{"formula": "Ga3AlP4", "sg": "P-43m, cubic", "case": "Pd_Ga defect, ordered phase of the alloy", "xc": "r²SCAN", "remark": "this charge state isn't settled", "nearest-neighbour Pd–P distance, charge state +1 [Å]": 2.31, "off-centre displacement of the Pd atom at charge +1 [Å]": 0.23, "nearest-neighbour Pd–P distance, charge state 0 [Å]": 2.37, "off-centre displacement of the Pd atom at charge 0 [Å]": 0.01, "nearest-neighbour Pd–P distance, charge state -1 [Å]": 2.35, "off-centre displacement of the Pd atom at charge -1 [Å]": 0.15}
{"formula": "zinc-blende gallium(III) phosphide", "case": "Pd_i defect", "xc": "DD-RSH-CAM", "remark": "this charge state isn't settled", "nearest-neighbour Pd–P distance, charge state +2 [Å]": 2.35}